Q: What does DFT-r2SCAN give for an O atom (bonded to 2 Ga and 1 Zn; 3.43 Å from the defect) at an O vacancy (charge +2; the missing O was bonded to 3 In; nearest metals In at 2.2 Å, In at 2.3 Å, In at 2.6 Å, Ga at 3.3 Å and Zn at 3.7 Å) in low-density a-InGaZnO4 (ρ = 4.75 g/cm³) (remark: such values missed their lab check; a learned potential made the glass; includes a lasting rearrangement of the glass)?
A: The quadrupole coupling C_Q of ¹⁷O is 5.86 MHz and the field-gradient asymmetry η is 0.31.